DFT results

ThRuSi₃ in No. 107
functional: r²SCAN+SOC
formation energy: -0.75 eV per atom

Sc₃Ni₂Ga in No. 123
functional: hybrid DFT (HSE06)
remark: doubtful: it includes the strain energy of another functional's geometry
formation energy: -0.57 eV per atom

Al₄Zr₂TiO₁₂ in No. 148
functional: DFT (r2SCAN)
formation energy: -3.37 eV per atom

Bi₂In₂Te₃S₃ in No. 6
functional: DFT (LDA)
formation energy: -0.35 eV per atom

SrTe₃ in No. 113
functional: DFT (PBEsol)
formation energy: -0.82 eV per atom

MnGeSe4 in P2/m
functional: DFT (r2SCAN)
remark: doubtful: it includes the strain energy of another functional's geometry
formation energy: -0.42 eV per atom

Sr₈Ir₄Co₃Pt in No. 160
functional: DFT (r2SCAN)
remark: doubtful: it includes the strain energy of another functional's geometry
formation energy: -0.26 eV per atom

Ca4MgTeS4 in Immm
functional: mBEEF
formation energy: -2.04 eV per atom

Mg₃S₂Se in No. 8
functional: vdW-DF3-opt2
remark: doubtful: it includes the strain energy of another functional's geometry
formation energy: -1.47 eV per atom

r-TiAl₂
functional: PET-MAD-S 1.6 (machine-learned potential)
formation energy: -0.47 eV per atom

SrAu₄In in No. 216
functional: hybrid DFT (HSE06)
remark: doubtful: it includes the strain energy of another functional's geometry
formation energy: -0.42 eV per atom

Sc₃Ti₃FeSb₂ in No. 189
functional: DFT (PBEsol)
formation energy: -0.56 eV per atom